{"formula": "hydroxylated monoclinic HfO2(-111), with 2.3 terminal OH and 2.3 bridging OH per nm²", "case": "reaction Ru(dmbd)(CO)3 → Ru(dmbd)(CO)2* + CO (Ru(dmbd)(CO)3 = tricarbonyl(2,3-dimethylbutadiene)ruthenium), 1.31 nm² cell", "xc": "HSE06-D3(BJ)//r2SCAN+rVV10", "remark": "r2SCAN+rVV10 missed its lab check on barriers", "E_a from the adsorbed state [eV]": 1.52, "ΔE‡ relative to the separated reactants [eV]": 0.39}
{"formula": "F-terminated TiN(111) (a full F monolayer on the sites of the next N layer)", "case": "reaction F* + Hf(NMe2)4 → NMe2* + HfF(NMe2)3 (Hf(NMe2)4 = tetrakis(dimethylamido)hafnium), 0.93 nm² cell", "xc": "optB88-vdW//r2SCAN+rVV10", "remark": "r2SCAN+rVV10 missed its lab check on barriers; crowded by its periodic images; the saddle may be that of another motion", "E_a from the adsorbed state [eV]": 1.71, "ΔE‡ relative to the separated reactants [eV]": 0.77}